Computed values

Formula & Method & Remark & Result \\
\hline
K2NiF4-type Ba$_{2}$ZrS$_{4}$(101) on rhombohedral SnSb$_{2}$Te$_{4}$(0001) & r2SCAN+rVV10 & - & work of separation 0.28 J/m²; shortest distance across 2.99 Å; interface dipole -0.38 eV \\
KTa0.5Nb0.5O3/Sr0.5Pb0.5TiO3 on KTa0.5Nb0.5O3(001) & a dielectric-dependent hybrid with spin–orbit coupling & - & hole barrier from the first layer into the second -0.947 eV; computed first layer's gap 3.288 eV; computed second layer's gap 2.620 eV \\
Pm-3m ScRh3(110) on Fm-3m Mg2Si(111) & r2SCAN+rVV10 with HSE06 band edges & this method failed a lab check: a barrier's change between two metals on one substrate & electron barrier 0.19 eV; hole barrier 0.35 eV \\
Nb$_{2}$Si$_{2}$O$_{9}$ gate dielectric on InGaSb$_{2}$ & dielectric-dependent PBE0 & a learned potential made the glass; this method failed its lab check & computed insulator gap 6.696 eV \\
hexagonal V$_{2}$AlC(0001) on cubic BaO(100) & r2SCAN+rVV10 & - & shortest distance across 1.74 Å; interface dipole 3.41 eV \\
O-terminated diamond(111)–Mg interface & r²SCAN & - & interface energy -5.50 J/m² \\
Pd3Sn on Ga2AsP(001) & r2SCAN with HSE06 band edges & this method failed its lab check & electron barrier 1.15 eV; hole barrier 0.66 eV \\
ZnTe(110)–Ni$_{3}$B interface & r2SCAN with HSE06 band edges & this method failed its lab check & electron barrier 1.22 eV; hole barrier 0.74 eV \\
AlAs/In$_{0.375}$Al$_{0.125}$Ga$_{0.5}$P heterojunction, (001) orientation, at the in-plane lattice constant of GaAs & HSE06 with spin–orbit coupling & - & electron barrier from the first layer into the second 0.169 eV; hole barrier from the first layer into the second -0.037 eV; computed first layer's gap 1.971 eV; computed second layer's gap 2.104 eV \\
bcc Cr(110) on hexagonal MnBi(10$\bar{1}$0) & r2SCAN+rVV10 & - & work of separation 2.16 J/m²; shortest distance across 2.76 Å; contact potential 0.21 eV \\
Ti(0001) on ZnWO4(010) (wolframite structure) & r2SCAN+rVV10 & - & spacing 0.95 Å \\
Al$_{0.8}$Si$_{0.2}$O$_{0.97}$N$_{0.42}$ gate dielectric on Si & dielectric-dependent PBE0 & a learned potential made the glass; this method failed its lab check & computed insulator gap 5.904 eV \\
ZrIr3 on AlSb(001) & r²SCAN & - & interface energy 0.80 J/m² \\
hexagonal Sr(10$\bar{1}$0) on rhombohedral CuGaO$_{2}$(01$\bar{1}$2) & r2SCAN+rVV10 & this method failed a lab check: work of separation & work of separation 1.24 J/m² \\
Si(110)–Ta$_{5}$B$_{6}$ interface & r²SCAN & - & interface energy 1.43 J/m² \\
orthorhombic Bi$_{2}$GeO$_{5}$(100)/pyroxene-type BiGaO$_{3}$(001) heterojunction & r2SCAN+rVV10 with HSE06 band edges & - & valence offset (film less substrate) -1.21 eV \\
orthorhombic Ca$_{2}$Ga$_{2}$O$_{5}$(110) contacted by tetragonal Hf$_{2}$Ge(101) & r2SCAN+rVV10 with HSE06 band edges & this method failed a lab check: a barrier's change between two metals on one substrate & electron barrier 0.29 eV; hole barrier 3.72 eV \\
MgZr/HfO$_{2}$ & r2SCAN with HSE06 band edges & a learned potential made the glass; doubtful & hole barrier 4.543 eV \\
orthorhombic AlGaN$_{2}$(010) [wurtzite (10-10)]/tetragonal ZnF$_{2}$(110) heterojunction & r2SCAN+rVV10 with HSE06 band edges & - & valence offset (film less substrate) 2.29 eV; conduction offset (film less substrate) 0.52 eV \\
cubic GaP(110)/hexagonal CuAlO$_{2}$(10$\bar{1}$0) heterojunction & r2SCAN+rVV10 with HSE06 band edges & - & valence offset (film less substrate) 0.82 eV; conduction offset (film less substrate) -0.47 eV \\
crystalline Ti$_{3}$ZrN$_{4}$/Al$_{2}$O$_{3}$ & r²SCAN & a learned potential made the glass; this method failed its lab check & effective work function 3.117 eV \\
Al$_{0.9}$Sr$_{0.1}$O$_{1.45}$ gate dielectric on 4H-SiC & dielectric-dependent PBE0 & a learned potential made the glass & computed insulator gap 7.158 eV \\
monoclinic Ir$_{4}$Si$_{5}$(100) on monoclinic NbTe$_{2}$(20$\bar{1}$) & r2SCAN+rVV10 & - & work of separation 1.13 J/m²; shortest distance across 2.59 Å; contact potential -0.39 eV \\
Cu(111) bonded to C54-type TiSi$_{2}$(001) & r2SCAN+rVV10 & - & spacing 2.09 Å \\
orthorhombic ZnSiN$_{2}$(010) contacted by face-centered cubic Pb(110) & r2SCAN+rVV10 with HSE06 band edges & this method failed a lab check: a barrier's change between two metals on one substrate & electron barrier 2.42 eV; hole barrier 2.46 eV \\
SnS2 on GeI2 & r2SCAN+rVV10 with HSE06 band edges & this method failed a lab check: barrier for holes & hole barrier from the lower sheet into the upper 1.094 eV \\
I41/amd TiO2(101) on P21/m HfSe3(001) & r2SCAN+rVV10 with HSE06 band edges & - & valence offset (film less substrate) -2.60 eV; conduction offset (film less substrate) 0.16 eV \\
O-terminated diamond(111)–TiN interface & r²SCAN & - & interface energy -3.92 J/m² \\
Co(0001) bonded to Mo-terminated Mo$_{3}$Si(001) & r2SCAN+rVV10 & this method failed its lab check & work of separation 3.87 J/m²; work of adhesion (at most twice the metal's surface energy) 3.87 J/m²; contact angle 59 degrees \\
cubic LiCl(100) on hexagonal InN(10$\bar{1}$0) & r2SCAN+rVV10 & - & work of separation 0.85 J/m²; shortest distance across 1.96 Å; interface dipole -0.33 eV \\
Rh(001) bonded to O-terminated PtCoO$_{2}$(0001) & r2SCAN+rVV10 & - & work of separation 3.11 J/m²; work of adhesion (at most twice the metal's surface energy) 3.11 J/m²; contact angle 89 degrees; spacing 1.93 Å \\
Si(111)–HfRh interface & r2SCAN with HSE06 band edges & this method failed its lab check & electron barrier 0.51 eV; hole barrier 0.61 eV \\